Compound & Space group & Case & Method & Result \\
\hline
Cu$_2$InGaO$_4$(11$\bar{2}$0) surface & P$\bar{3}$m1 & slab thickness = 8.0 Å & revPBE+D3(BJ) & E$_{vac}$ − E$_{CBM}$ 4.32 eV \\
ZnGeN$_2$(10$\bar{1}$0) surface & R$\bar{3}$m & slab thickness = 4.3 Å & PBEsol & WF 5.18 eV \\